{"formula": "C8H22I6N2Sn2", "sg": "C2/c", "xc": "r2SCAN", "r2SCAN gap without SOC [eV]": 2.63}
{"formula": "Na2ZrSb2Se6", "sg": "C2/m", "xc": "r2SCAN", "r2SCAN gap without SOC [eV]": 1.25}
{"formula": "Ca2CdO3", "sg": "Immm", "xc": "r2SCAN", "r2SCAN gap without SOC [eV]": 2.73}
{"formula": "LuTeAt", "sg": "Pmmn", "xc": "r2SCAN", "r2SCAN gap without SOC [eV]": 1.60}
{"formula": "RbAuC2", "sg": "P4/mmm", "xc": "r2SCAN", "r2SCAN gap without SOC [eV]": 2.23}
{"formula": "K2PO4", "sg": "P21/c", "xc": "r2SCAN", "r2SCAN gap without SOC [eV]": 4.30}
{"formula": "CdInO(AsO4)", "sg": "C2/c", "xc": "r2SCAN", "r2SCAN gap without SOC [eV]": 2.03}
{"formula": "KNa2O(OH)", "sg": "I4mm", "xc": "r2SCAN", "r2SCAN gap without SOC [eV]": 2.96}